Simulation summary

KCuTe (P-6m2) by hybrid DFT (HSE06) => calculated minimum direct band gap 1.700 eV
Al2 Ga1 P3 (I-4m2, #119), +2.4% axial strain in the [001] direction by SOGGA11-X (remark: doubtful: the pseudopotential, basis or grid may have caused an error) => calculated minimum direct band gap 4.515 eV